Task: estimate the r²SCAN+rVV10 result for LiBaSb [P63/mmc].
Answer: highest hole effective mass in any crystal direction 0.49 m₀, energy separation between the highest and second-highest valence bands at the VBM k-point 0.02 eV, minimum CB to CB+1 separation ΔE_min around the CBM 0.37 eV, minimum splitting between the top two valence bands near the VBM 0.00 eV, energy separation between the CBM and the opposite-spin conduction band edge 0.00 eV and splitting between the spin-up and spin-down valence band maxima 0.00 eV

Q: What does DFT (r2SCAN) give for SrAgP [P63/mmc]?
A: The highest hole effective mass in any crystal direction is 0.94 m₀, the energy separation between the highest and second-highest valence bands at the VBM k-point is 0.00 eV, the minimum CB to CB+1 separation ΔE_min around the CBM is 0.01 eV and the minimum splitting between the top two valence bands near the VBM is 0.00 eV.